First-principles data

Cu2GeSeTe2 (space group Imm2), (100) surface, 4.2 Å film; vdW-DF-C09 (remark: doubtful: it includes the strain energy of another functional's geometry); surface formation energy 0.50 J/m²
Co3AgCu2 (space group P3m1), (11-20) surface, 7.7 Å film; r2SCAN; magnetization M 0.96 μB per atom
ScInW2O8 (space group P-3m1), Mo replacing W, 8.33% Mo; r2SCAN+rVV10; calculated width of the largest electronic gap close to E_F 3.163 eV; calculated gap between the highest occupied and lowest unoccupied levels 3.163 eV
KNaZnSe2(001) surface (space group C2/c), 5.4 Å film; HSE12s; calculated direct gap E_g,dir 2.872 eV